First-principles data

Within r2SCAN, substitutional Sb on the Si site at the 90° Shockley partial dislocation in Si [Fd-3m] (Burgers vector 1/6⟨112⟩, line along ⟨110⟩, glide plane (111), core structure: glide set, with the double-period reconstruction, one defect per 15.4 Å of line) (remark: this method missed its lab check) is found to have a dislocation binding energy for a Fermi level 0.07 eV above the valence band maximum, positive if attractive of 0.30 eV and a dislocation binding energy for a Fermi level 0.59 eV above the valence band maximum, positive if attractive of 0.30 eV.
Within HSE06 on r2SCAN geometries, B_Si at the Si core of the basal-plane 90° Shockley partial dislocation in SiC [P63mc] (4H polytype, Burgers vector 1/3⟨1-100⟩, line along ⟨11-20⟩, glide plane (0001), core structure: glide set, with the double-period reconstruction, one defect per 12.3 Å of line) (remark: the same calculation in r2SCAN missed its lab check in Si) is found to have an E_b to the dislocation (E_b > 0 attractive), E_F at midgap, q_core = +1, q_bulk = -1 of 0.99 eV, a binding energy to the dislocation in charge state 0 (positive = attractive) of 2.20 eV and a binding energy to the dislocation in charge state -1 (positive = attractive) of 0.60 eV.